DFT results

formula & space group & theory & V/N [Å3/atom] \\
\hline
monoclinic LiSr$_{10}$Au$_3$O$_{15}$ (lithium strontium gold oxide) & Cm & r2SCAN+rVV10 & 16 \\